{"compound": "GaAs", "space_group": "No. 205", "system": "lattice fixed to that of InAs", "method": "DFT (PBE)", "average nearest-neighbor distance ⟨d_NN⟩ [Å]": 2.521, "Ga-site bond length averaged over the 4 nearest neighbours [Å]": 2.686}
{"compound": "SiGe", "space_group": "No. 186", "method": "DFT (PBEsol)", "remark": "doubtful: the gap is so narrow that the bands may be inverted", "CBM effective mass [m0]": 0.05}